Simulation summary

Within r2SCAN ΔSCF on r2SCAN+rVV10 geometries, an F atom (bonded to Cl, and to Hf of the surface; F-Cl 1.93 Å, F-surface Hf 2.20 Å) of intact adsorbed ClF3 on bare, unpassivated (-111) surface of the monoclinic polymorph of HfO2 (at a coverage of 0.76/nm²) (remark: not checked against measurements; at best metastable, as a reacted form is lower; less sure, as electrons probably drifted into a level that the hole pulls down) is found to have a F 1s core-level binding energy shift ΔE_B referenced to F in the 1.71 Å F–Cl bond of the free ClF3 molecule of -2.41 eV and a final-state (screening) part of the F 1s shift (relative to F bonded to Cl in gaseous ClF3, 1.71 Å from its heavy neighbour) of -2.24 eV.